We ran rev-vdW-DF2 on SiH3SiH2SiH2 adsorbed on silicon-terminated Mo3Si(110) after deposition of 8.9 at./nm² of silicon (1.35 nm² cell) and found that its shortest bond from adsorbate Si to surface Mo is 2.55 Å, its shortest bond from adsorbate Si to surface Si is 2.71 Å, its shortest bond from adsorbate H to surface Mo is 1.83 Å, its longest Si-H bond length within the adsorbate is 1.71 Å and its longest Si-Si bond length within the adsorbate is 2.37 Å.